Computed values

crystal & space group & case & theory & remark & result \\
\hline
corundum (Al$_{2}$O$_{3}$) & - & pair made of an O self-interstitial and an O self-interstitial, most favourable atomic arrangement for each defect charge & hybrid DFT (HSE06) & the supercell may bias an open shell's anisotropy; not checked against measurements & shift of the defect formation energy on -1.5% hydrostatic volume change, q = +1, Fermi level pinned at the valence band maximum 493 meV; shift of the defect formation energy on +1.5% hydrostatic volume change, q = +1, Fermi level pinned at the valence band maximum -484 meV; strain-induced shift in formation energy under +2% in-plane biaxial strain on (001), q = +1, E$_{F}$ = E$_{VBM}$ -948 meV; formation energy at -1% strain under [100] uniaxial stress relative to the unstrained crystal, charge state +1, energetically most favourable orientation, Fermi level at the valence band maximum 141 meV; formation energy at +1% strain under [100] uniaxial stress relative to the unstrained crystal, charge state +1, energetically most favourable orientation, Fermi level at the valence band maximum -238 meV \\
monoclinic HfO2 & P21/c & Mg on Hf's site next to a vacancy of O, in its lowest form at each charge & hybrid DFT (HSE06) & not checked against measurements & ΔE^f (q = 0, hydrostatic, ΔV/V$_{0}$ = -1.5%) -32 meV; ΔE^f (q = 0, hydrostatic, ΔV/V$_{0}$ = +1.5%) 29 meV; strain-induced shift in formation energy under -2% in-plane biaxial strain on (001), charge state q = 0 -80 meV; strain-induced shift in formation energy under +2% in-plane biaxial strain on (001), charge state q = 0 -19 meV; change in defect formation energy at -1% strain under uniaxial stress along [100], charge state 0 10 meV; change in defect formation energy at +1% strain under uniaxial stress along [100], charge state 0 -14 meV \\
wurtzite AlN & - & Cd at the Al position, most favourable atomic arrangement for each defect charge & hybrid DFT (HSE06) & not checked against measurements & shift of the defect formation energy on -1.5% hydrostatic volume change, q = -1, Fermi level pinned at the valence band maximum 207 meV; shift of the defect formation energy on +1.5% hydrostatic volume change, q = -1, Fermi level pinned at the valence band maximum -203 meV; strain-induced shift in formation energy under -2% in-plane biaxial strain on (001), q = -1, E$_{F}$ = E$_{VBM}$ 563 meV; strain-induced shift in formation energy under +2% in-plane biaxial strain on (001), q = -1, E$_{F}$ = E$_{VBM}$ -589 meV; formation energy at -1% strain under [100] uniaxial stress relative to the unstrained crystal, charge state -1, energetically most favourable orientation, Fermi level at the valence band maximum 105 meV; formation energy at +1% strain under [100] uniaxial stress relative to the unstrained crystal, charge state -1, energetically most favourable orientation, Fermi level at the valence band maximum -108 meV \\
hexagonal La$_{2}$O$_{3}$ & P-3m1 & pair made of Si at the La position and H in an interstitial position, most favourable atomic arrangement for each defect charge & hybrid DFT (HSE06) & not checked against measurements & ΔE^f (q = 0, hydrostatic, ΔV/V$_{0}$ = -1.5%) -8 meV; ΔE^f (q = 0, hydrostatic, ΔV/V$_{0}$ = +1.5%) -17 meV; strain-induced shift in formation energy under -2% in-plane biaxial strain on (001), charge state q = 0 -449 meV; strain-induced shift in formation energy under +2% in-plane biaxial strain on (001), charge state q = 0 241 meV; change in defect formation energy at -1% strain under uniaxial stress along [100] for charge state 0, most favorable orientation -49 meV; change in defect formation energy at +1% strain under uniaxial stress along [100] for charge state 0, most favorable orientation -2 meV \\
β-Ga2O3 & C2/m & interstitial N, in its lowest form at each charge & hybrid DFT (HSE06) & the supercell may bias an open shell's anisotropy; not checked against measurements & shift of the defect formation energy on -1.5% hydrostatic volume change, q = +1, Fermi level pinned at the valence band maximum 196 meV; shift of the defect formation energy on +1.5% hydrostatic volume change, q = +1, Fermi level pinned at the valence band maximum -192 meV; strain-induced shift in formation energy under -2% in-plane biaxial strain on (001), q = +1, E$_{F}$ = E$_{VBM}$ 166 meV; strain-induced shift in formation energy under +2% in-plane biaxial strain on (001), q = +1, E$_{F}$ = E$_{VBM}$ -30 meV; ΔE$_{f}$ (q = +1, E$_{F}$ = E$_{VBM}$) at -1% strain under uniaxial stress along [100] 13 meV; ΔE$_{f}$ (q = +1, E$_{F}$ = E$_{VBM}$) at +1% strain under uniaxial stress along [100] -10 meV \\
α-quartz SiO$_{2}$ & P3$_{2}$21 & C in an interstitial position, most favourable atomic arrangement for each defect charge & hybrid DFT (HSE06) & not checked against measurements & ΔE^f (q = 0, hydrostatic, ΔV/V$_{0}$ = -1.5%) 60 meV; ΔE^f (q = 0, hydrostatic, ΔV/V$_{0}$ = +1.5%) -55 meV; strain-induced shift in formation energy under -2% in-plane biaxial strain on (001), charge state q = 0 158 meV; strain-induced shift in formation energy under +2% in-plane biaxial strain on (001), charge state q = 0 -133 meV; change in defect formation energy at -1% strain under uniaxial stress along [100] for charge state 0, most favorable orientation 17 meV; change in defect formation energy at +1% strain under uniaxial stress along [100] for charge state 0, most favorable orientation -62 meV \\
beta-Si$_{3}$N$_{4}$ & - & S at the N position, most favourable atomic arrangement for each defect charge & hybrid DFT (HSE06) & a doubtful state; not checked against measurements & shift of the defect formation energy on -1.5% hydrostatic volume change, q = -1, Fermi level pinned at the valence band maximum 233 meV; shift of the defect formation energy on +1.5% hydrostatic volume change, q = -1, Fermi level pinned at the valence band maximum -240 meV; strain-induced shift in formation energy under -2% in-plane biaxial strain on (001), q = -1, E$_{F}$ = E$_{VBM}$ 692 meV; strain-induced shift in formation energy under +2% in-plane biaxial strain on (001), q = -1, E$_{F}$ = E$_{VBM}$ -782 meV; formation energy at -1% strain under [100] uniaxial stress relative to the unstrained crystal, charge state -1, energetically most favourable orientation, Fermi level at the valence band maximum 45 meV; formation energy at +1% strain under [100] uniaxial stress relative to the unstrained crystal, charge state -1, energetically most favourable orientation, Fermi level at the valence band maximum -173 meV \\
4H-SiC & P6$_{3}$mc & pair made of F at the C position and a vacant C site, most favourable atomic arrangement for each defect charge & hybrid DFT (HSE06) & a charge isn't stable at this strain; not checked against measurements & ΔE^f (q = 0, hydrostatic, ΔV/V$_{0}$ = -1.5%) 78 meV; strain-induced shift in formation energy under -2% in-plane biaxial strain on (001), charge state q = 0 -1 meV; change in defect formation energy at -1% strain under uniaxial stress along [100] for charge state 0, most favorable orientation -70 meV \\